Computed values

| Crystal | Symmetry | System | Method | Remark | Result |
|---|---|---|---|---|---|
| AgScY2 | P4/mmm | - | SevenNet-0 (machine-learned potential) | without LO-TO splitting | top zone-centre optical mode 138 cm^-1 |
| VBa2O4 | I4/mmm | (001) surface plane, 19.9 Å thin film | PBEsol+U+SOC | - | calculated energy gap 1.07 eV |
| Ta2Hf2C3 | C2/m | - | DFT-HSE06 | - | calculated energy gap 0.00 eV |
| Hf3N2O3 | Cmc21 | neutral N vacancy (3-fold site), 32-atom cell, from the pure elements | r2SCAN+D3(BJ)-ATM | doubtful: it includes the strain energy of another functional's geometry | E_f 5.11 eV |
| RuTaSi | P2_1/m | (010) surface plane, 7.4 Å thin film | DFT-r2SCAN | - | DOS within ~0.2 eV of E_F 0.623 states/eV per atom |
| ZnTl2F4 | I4/mmm | (100) surface plane, 10.3 Å thin film | r2SCAN+SOC | - | CBM depth below vacuum 2.95 eV |
| IrGe4 | C2/c | neutral vacant iridium site (VIr), 30-atom simulation cell | DFT-PBEsol | - | DOS within ~0.4 eV of E_F 0.381 states/eV per atom |
| Mg2C3 | Pnnm | (100) surface, 13.2 Å film | DFT-PBEsol | - | VBM depth below vacuum 4.83 eV |